First-principles data

Calculations on C1 O2 (No. 60) (at 4 GPa) with r²SCAN+D4 (remark: doubtful) yield a mh* (harmonic average over directions) of 2.360 m₀.
Calculations on Zr4InBi (Cmmm) (+1% biaxial strain in the (100) plane) with MACE-MPA-0 (machine-learned potential) yield an energy difference ΔE with respect to the unstrained lattice of 2.592 meV/atom and an average in-plane stress (σxx + σyy)/2 (tensile > 0) of 1.765 GPa.